According to r2SCAN meta-GGA, hexagonal VWSe$_4$ (P$\bar{6}$m2) has a density of 7.03 g/cm³, an energy above competing phases of 5 meV/atom and a cohesive energy of 4.52 eV/atom.
According to r2SCAN+rVV10, the neutral point defect Va$_{\mathrm{Se}}$ in orthorhombic BaMgCdSe$_3$ (Cmcm) (μ_Se at the Se-rich limit) has a formation energy of 2.4 eV.
According to the study of doping limits (r2SCAN+rVV10, against HSE06's band edges), orthorhombic ZnIn$_2$GeN$_4$ (Pmn2$_1$) has a p-type doping limit above the valence-band top of 1.35 eV and a n-type doping limit below the conduction-band bottom of -1.184 eV.
At the r2SCANh level, KInTe2 (I4/mcm) shows a net magnetic moment of 0.0 μB/atom.
At the DD-RSH-CAM, as a correction to r2SCAN+rVV10 level, the monoclinic ZrS$_3$ (001) surface (P2$_1$/m) shows an ionisation energy by DD-RSH-CAM of 6.75 eV and an electron affinity by DD-RSH-CAM of 4.48 eV.
According to r2SCAN meta-GGA, monoclinic Li$_2$Ga$_2$TeSe$_3$ (C2) has a density of 4.32 g/cm³, an energy above competing phases of 9 meV/atom and a cohesive energy of 3.31 eV/atom.
According to r2SCAN meta-GGA, AgCd15O8Te8 (C2) has a density of 6.44 g/cm³, an energy above competing phases of 158 meV/atom and a cohesive energy of 2.60 eV/atom.
According to HSE06 hybrid DFT, rhombohedral Ag$_{24}$TeS$_7$F$_8$ (R3) has a computed band gap of 0.8 eV.
At the HSE06 hybrid DFT level, orthorhombic YCrO$_3$ (Pnma) shows a net magnetic moment of 0.0 μB/atom.
At the HSE06 hybrid DFT level, orthorhombic MgSeO$_3$ (Pnma) shows a computed least direct gap of 6.02 eV, a computed band gap with spin-orbit coupling of 5.67 eV, a density of 4.41 g/cm³ and an energy above competing phases of 59 meV/atom.
At the r2SCAN+rVV10 level, KSn(SO4)F (P-1) shows a formation energy of -2.0 eV/atom.
At the r2SCAN meta-GGA level, monoclinic MgCo$_{16}$Ru$_{47}$ (Cm) shows a largest atomic moment of 1.39 μB, a magnetisation of 0.01 T and a size of the spin polarisation at Fermi level of 0.00 %.